Simulation summary

- Rb2ZrCl2F4 (space group C2/m): DFT-r2SCAN Rb 4p orbital occupancy per atom 6.0, normalized first moment of the occupied Rb 4p projected density of states about the VBM -7.66 eV, Zr 4d orbital occupancy per atom 1.6, normalized first moment of the occupied Zr 4d projected density of states about the VBM -2.74 eV, Cl 3p orbital occupancy per atom 5.6, normalized first moment of the occupied Cl 3p projected density of states about the VBM -0.54 eV